Simulation summary

formula  symmetry  functional  lattice thermal conductivity along a at 300 K by the Boltzmann equation in r2SCAN [W/(m K)]  lattice thermal conductivity along b at 300 K by the Boltzmann equation in r2SCAN [W/(m K)]  lattice thermal conductivity along c at 300 K by the Boltzmann equation in r2SCAN [W/(m K)]  free path beyond which half of the heat is carried at 300 K by the Boltzmann equation in r2SCAN [nm]  mean lattice thermal conductivity with one isotope of each element at 300 K by the Boltzmann equation in r2SCAN [W/(m K)]  share of the heat-carrying phonons' scattering that is by four-phonon collisions at 300 K by the Boltzmann equation in r2SCAN [%]
BeHgSn2As4  #121  r²SCAN+rVV10  6.72  6.72  4.68  52.6  6.20  19.6
orthorhombic MgGeN2  #33  r²SCAN  62.53  66.13  67.59  280.7  72.28  1.9